CsSbS₂ in R3m, #160 by AFQMC → cohesive energy 3.153 eV/atom
dialuminum triselenide in Imm2, #44 by AFQMC → cohesive energy 4.046 eV/atom; vs observed: Al2Se3 (phase not stated): cohesive energy 3.93 eV per atom (heats of formation)
strontium monoxide in P6₃/mmc, #194 by AFQMC → cohesive energy 5.115 eV/atom; vs observed: SrO (cubic, Fm-3m): cohesive energy 5.2008 eV per atom (0 K)